Calculated properties

1. bare Cu(100) surface, ordered monolayer of the carboxylic acid C9H18O2 (R-COOH → RCOO* + ½ H2, R = octyl), 5.26 molecules per nm², 2 per cell: optB88-vdW on rev-vdW-DF2 geometries (remark: not checked against measurements) ΔE_rxn per molecule (vs uncoated surface + gas, negative if favourable) -1.92 eV
2. hydroxylated α-Al2O3(0001), with 15.3 bridging OH per nm², ordered monolayer of the aminosilane C8H21NSi (O-H* + R-SiMe2(NMe2) → O-SiMe2R* + HNMe2, R = butyl), 2.04 molecules per nm², 2 per cell: BEEF-vdW on rev-vdW-DF2 geometries (remark: not checked against measurements) ΔE_rxn per molecule (vs uncoated surface + gas, negative if favourable) -0.34 eV